First-principles data

The (100) surface of Ca2CdSbBi (space group Cmc21) (7.0 Å film) was studied in HSE06, where its electron affinity (EA) equals 3.74 eV. A (100) slab of SrFeRhAs$_{2}$ (space group I$\bar{4}$m2, #119) (7.9 Å thick) was studied in v2-sregTM, where its work function Φ equals 3.80 eV. C11b Cr$_{2}$Al (space group I4/mmm, #139) was studied in LDA, where its average DOS within approximately ±0.4 eV of the Fermi level equals 0.796 states/eV per atom. KBaHgBi (space group F$\bar{4}$3m, #216) was studied in SevenNet-l3i5 (machine-learned potential), where its cell volume per atom equals 39.2 Å3/atom. Hf substituting for vanadium ($\mathrm{Hf_{V}}$) in V$_{2}$NbMoS$_{8}$ (space group Imm2, #44) (substitution level 1/4) was studied in PBEsol (remark: doubtful: it includes the strain energy of another functional's geometry), where its energy of substitution equals -0.62 eV. NbCu$_{2}$Zn$_{3}$ (space group P4/mmm, #123) was studied in r²SCAN, where its average DOS within approximately ±0.2 eV of the Fermi level equals 0.364 states/eV per atom. A (100) slab of PbTe$_{2}$ (space group I4/mcm, #140) (3.4 Å thick) was studied in HSE06, where its work function Φ equals 4.88 eV. A (100) slab of Sn$_{4}$PSe$_{3}$ (space group I4/mmm, #139) (14.5 Å thick) was studied in r²SCAN, where its work function Φ equals 4.31 eV. Within MACE-MPA-0 (machine-learned potential), BaPt2Sb2 (space group C2/m) is found to have a cell volume per atom of 25.0 Å3/atom. Within r2SCAN+rVV10, Sr substituting for Rb (SrRb) in Rb$_{2}$NaCrF$_{6}$ (space group Fm$\bar{3}$m, #225) (substitution level 1/6) is found to have a total spin moment per cell of 10 Bohr magnetons and a maximum spin magnetic moment on a single atom of 2.954 Bohr magnetons. Ti5MnPt6 (space group Immm) was studied in PBEsol, where its compression modulus equals 209 GPa. Within PBEsol, a thin (10$\bar{1}$0)-oriented layer of Y$_{3}$Ni$_{2}$CuAl$_{3}$ (with a thickness of about 12 Å, orientation given in the ordered crystal's own axes) is found to have a unit cell dimension a of 3.923 angstrom, a cell length b of 6.880 angstrom, a mean nearest-neighbour distance of 2.634 angstrom and an out-of-plane distance between the outermost atoms of 10.71 angstrom.